Q: What does DFT (PBE) give for Co₂Au [#139]?
A: The ΔH_f is 0.16 eV atom⁻¹.

Task: estimate the DFT (PBE) result for Ta₅Fe₄Sn₄ [#87].
Answer: ΔH_f 0.15 eV atom⁻¹

Q: What does optB88-vdW give for Pt₂ZrGeN₄ [#8]?
A: The ΔH_f is 0.10 eV atom⁻¹.

Task: estimate the RPBE result for ScYN₂ [#123].
Answer: ΔH_f -1.56 eV atom⁻¹